{"formula": "interstitial O in amorphous In-Zn oxide (In:Zn = 2:1)", "case": "at a site where it rests at charge 0 as a peroxide ion, with O bonded to Zn at 1.96 Å, In at 2.20 Å, In at 2.56 Å, and O bonded to Zn at 2.03 Å, In at 2.23 Å", "xc": "HSE06", "remark": "a learned potential made the glass; not checked against measurements, and a related check on crystals missed; one site in one model", "trap level E_t − E_v (0/2−) [eV]": 1.41}
{"formula": "the aqueous cleavage of the Si-H bond of Si(SiH3)(CH3)(OH)-H (a cluster model of silicon with carbon) by F⁻", "case": "3 further explicit waters, etchant at 1 mol/L, associative path", "xc": "PBE0-D3(BJ)/SMD//B3LYP-D4", "remark": "this method missed its lab check", "Gibbs free energy of the reactant complex relative to the separated reactants at 25 °C [kJ mol⁻¹]": 18.2, "Gibbs free energy of the first intermediate (adduct) relative to the separated reactants at 25 °C [kJ mol⁻¹]": 51.3, "free energy of the second transition state (Si–H bond breaking) relative to the isolated reactants at 25 °C [kJ mol⁻¹]": 80.5, "second-intermediate free energy referenced to the free reactants (bond broken, entering group bonded to the centre, 25 °C) [kJ mol⁻¹]": 62.8, "relative Gibbs energy of the post-reaction complex (25 °C, separated reactants as zero) [kJ mol⁻¹]": -46.4}
{"formula": "bare Si(100), with buckled dimers (p(2×2))", "case": "Si atom (bonded to 2 H and 2 I) of intact adsorbed SiH2I2, coverage 0.85 per nm²", "xc": "r2SCAN ΔSCF on r2SCAN+rVV10 geometries", "remark": "not checked against measurements; at best metastable, as a reacted form is lower; less sure, as electrons probably drifted into a level that the hole pulls down", "Si 2p3/2 binding energy minus that of Si coordinated by 2 H and 2 I in gas-phase SiH2I2 [eV]": -1.11, "electronic relaxation component of the Si 2p3/2 core-electron binding energy (CEBE) shift from Si coordinated by 2 H and 2 I in gas-phase SiH2I2 [eV]": -1.98}
{"formula": "otherwise bare Si(001)-2×1 surface with a full top layer of Ge atoms", "case": "reaction P (adatom) + Ge (top layer) → P (top layer) + Ge (adatom) (an adatom's exchange into the top layer), 2.36 nm² cell", "xc": "rev-vdW-DF2//r2SCAN+rVV10", "remark": "not checked against measurements", "ΔE‡ [eV]": 0.54, "activation energy of the reverse reaction [eV]": 0.97}
{"formula": "breakdown of Mo(CO)4 already adsorbed on molybdenum (110) into Mo(CO)3* and CO*", "xc": "harmonic transition-state theory on optB88-vdW//rev-vdW-DF2", "remark": "the same calculation in rev-vdW-DF2 missed its lab check on barriers", "log10 k_fwd (s⁻¹) at 200 °C": 11.2, "log10 k_fwd (s⁻¹) at 300 °C": 11.5, "log10 k_fwd (s⁻¹) at 400 °C": 11.8, "log10(k_rev/s⁻¹) at 300 °C, per site at unit coverages": 8.0}
{"formula": "gas-phase oxidative addition Pt(acac)2 + Si2H6 → Pt(SiH3)2(acac)2", "case": "acac: acetylacetonate", "xc": "ωB97M-V//ωB97X-D3(BJ)", "remark": "this method missed its lab check on activation energies", "Δ‡H at 298 K (singlet PES, referenced to separated reactants) [kJ mol⁻¹]": 102.5}
{"formula": "Sn-doped monoclinic HfO2 (P21/c) with 37.5% of cation sites substituted", "case": "stress-free, one quasi-random Hf20Sn12O64 cell", "xc": "LDA", "remark": "not checked against measurements; the monoclinic phase is strongly distorted", "orientationally averaged ε_∞": 4.89}
{"formula": "reduced-density amorphous InGaZnO4 (ρ = 5.53 g cm⁻³)", "case": "Zn atom (bonded to 4 O; 3.74 Å from the defect) at interstitial H (charge -1; as a hydroxyl; nearest metals Ga at 2.3 Å, Zn at 2.4 Å, Zn at 2.7 Å, Ga at 2.8 Å and In at 2.9 Å)", "xc": "r²SCAN", "remark": "such values missed their lab check; a learned potential made the glass; metals trap two of the electrons, and in HSE06 such forms are almost never as stable as charge +1", "⁶⁷Zn NQCC (C_Q) [MHz]": 23.7, "EFG tensor asymmetry": 0.82}